DFT results

MS-B86bl gives a neutral vacant silicon site (Vac_Si) (next to 2 Mo, 6 Si, 2 Ta and 2 Ti) in TaMo₂TiSi₄ (Pmm2, No. 25) (vs. pure elements, 32 atoms/cell) (remark: doubtful: it includes the strain energy of another functional's geometry) a defect formation enthalpy ΔHf of 2.16 eV.
LAK predicts that a platinum-on-magnesium substitution (Pt_Mg) in ilmenite-type MgGeO₃ (R3̄, No. 148) (1 in every 8 substituted) has a total magnetic moment per cell of 2 Bohr magnetons, a largest atomic spin magnetic moment of 1.420 Bohr magnetons and a median optical transition energy E_med of 11.63 eV.
GW (G₀W₀@r²SCAN) predicts that a bismuth-on-calcium substitution (Bi_Ca) in Al₂CaO₄ (P2₁/m, No. 11) (1 in every 4 substituted) has a computed E_LUMO − E_HOMO of 2.756 eV.
rVV10 predicts that Pt₂VSSe₅ (Cm, No. 8) has a ΔEf of -0.44 eV/atom.
LDA predicts that the (010) surface of MgCdS2 (Pmc21) (21.1 Å film) (remark: doubtful: it includes the strain energy of another functional's geometry) has a surface energy of 0.50 J/m2.
PBEsol gives a neutral N interstitial in MgZr9In2 (P4/mmm) (24-atom cell, from the pure elements) a defect formation enthalpy ΔHf of -3.37 eV.
PBEsol gives the (010) surface of Ge5Si (P21/m) (6.0 Å film, hydrogen-capped) an excess energy per unit surface area vs. the bulk and free H₂ molecules of 0.293 J/m2.
r²SCAN-L gives an arsenic-on-selenium substitution (As_Se) in HgCd₂S₂Se (Imm2, No. 44) (1 in every 5 substituted) a computed largest energy gap near the Fermi level of 0.223 eV and a computed E_LUMO − E_HOMO of 0.027 eV.
LDA predicts that neutral interstitial helium (Heᵢ) in BiLuO₄ (C2/c, No. 15) (vs. pure elements, 24 atoms/cell) (remark: doubtful: it includes the strain energy of another functional's geometry) has a defect formation enthalpy ΔHf of 0.59 eV.
r²SCAN gives Zn substituting for B (site 3 of 4) in YMoB4 (Pbam) (1 in 32) a computed E_LUMO − E_HOMO of 0.000 eV.
PBEsol+DMFT gives CuNi₃Fe₂ (P4/mmm, No. 123) a largest paramagnetic-state d-shell local moment at long times of 2.236 Bohr magnetons and a largest instantaneous d-shell magnetic moment of 2.589 Bohr magnetons.
MACE-MPA-0 (machine-learned potential) predicts that Ga₂Ni₃Sc (P6₃/mmc, No. 194) has a G_VRH of 56.99 GPa, a Hill Young's modulus EH of 149.0 GPa, an elastic stiffness coefficient c11 of 225.8 GPa, an elastic stiffness coefficient c12 of 106.1 GPa, an elastic stiffness coefficient c13 of 81.05 GPa and an elastic stiffness coefficient c33 of 182.7 GPa.
r²SCAN+SOC gives a molybdenum-on-arsenic substitution (Mo_As) in Cu₃AsS₄ (P4̄3m, No. 215) (1 in every 4 substituted) a substitution energy E_sub of -1.49 eV.
r²SCAN+D3(BJ) gives a rhodium-on-hafnium substitution (Rh_Hf) (10-fold site) in Hf₃Te₂ (I4/mmm, No. 139) (1 in every 15 substituted) an average DOS within approximately ±0.4 eV of the Fermi level of 0.534 states/eV per atom.
PBEsol gives Ga₂GeSe (I4̄2d, No. 122) an elastic stiffness coefficient c33 of 89.72 GPa, an elastic stiffness coefficient c44 of 39.88 GPa, a highest zone-center phonon frequency of the computed cell of 293.1 1/cm, a Poisson's ratio (Hill) of 0.273, a longitudinal sound speed in the polycrystalline material of 4.460 km/s and a vt (polycrystal) of 2.491 km/s.
OFR2 gives Pd substituting for Pt in Ca2PtAu (Amm2) (1 in 6) an average DOS within approximately ±0.4 eV of the Fermi level of 0.378 states/eV per atom.
PET-MAD-S 1.6 (machine-learned potential) predicts that a neutral molybdenum-on-titanium antisite (Mo_Ti) in Mo₂TiHfN₂ (Pm, No. 6) (vs. pure elements, 24 atoms/cell) has a defect formation enthalpy ΔHf of 1.98 eV.
HSE06 gives cinnabar HgTe a unit-cell edge length a of 4.743 angstrom and a lattice parameter c of 10.37 angstrom.
M06-SX predicts that NaCl-type ScP has a computed band gap of 0.00 eV. In the lab, it shows a band gap of 1.1 eV (p to d gap).
vdW-DF-cx predicts that a neutral vacant tellurium site (Vac_Te) (site 1 of 4) in ZrHfSe₂Te₂ (Pm, No. 6) (periodic cell with 24 atoms) has an average DOS within approximately ±0.4 eV of the Fermi level of 0.411 states/eV per atom.
OFR2 gives AgMg₇Si₄ (Cm, No. 8) (mid pair) an average DOS within approximately ±0.4 eV of the Fermi level of 0.289 states/eV per atom.
r²SCAN predicts that a neutral yttrium-on-gallium antisite (Y_Ga) (site 3 of 3) in AlGa₃Y₄ (Pmm2, No. 25) (periodic cell with 32 atoms) has a largest atomic shift in the host crystal of 0.212 angstrom.
r²SCAN gives a CuRh₅(110) slab (C2/m, No. 12) (film 10.2 angstroms in thickness) a computed band gap of 0.00 eV.
r²SCAN predicts that a SrLi₂AsH(100) slab (Cmcm, No. 63) (film 8.4 angstroms in thickness) has a surface energy of 0.71 J/m2.
HSE06 gives a (110)-oriented film of MoV₂ (thickness ≈ 11 Å) a computed band gap of 0.00 eV.
r²SCAN predicts that a NaKTeBr₆(112̄0) slab (P312, No. 149) (film 11.0 angstroms in thickness) has an ionization potential of 6.34 eV.
r²SCAN predicts that a SnPb₄S₄Se(010) slab (Cm, No. 8) (film 8.4 angstroms in thickness) has an ionization potential of 4.63 eV.
r²SCAN predicts that HgZnS₂ (Pmc2₁, No. 26) has a cell volume per atom of 22.6 Å³ per atom.
r²SCAN predicts that a strontium-on-lanthanum substitution (Sr_La) in In₃CuPt₂La₃ (P31m, No. 157) (1 in every 9 substituted) has a substitution energy E_sub of 0.79 eV.
HSEsol predicts that Hg₃CdMgS₅ (R3m, No. 160) has a computed minimum vertical band gap of 0.992 eV and a hole conductivity effective mass (directional harmonic mean) of 0.272 mₑ.
SCAN+rVV10 predicts that an Ir₂Ta(010) slab (Cmmm, No. 65) (film 6.0 angstroms in thickness) has an average DOS within approximately ±0.2 eV of the Fermi level of 1.014 states/eV per atom.
PET-OMat-S (machine-learned potential) gives a neutral nickel-on-germanium antisite (Ni_Ge) (site 2 of 3) in NiSrGe₂ (P2/m, No. 10) (vs. pure elements, 32 atoms/cell) a defect formation enthalpy ΔHf of 0.89 eV.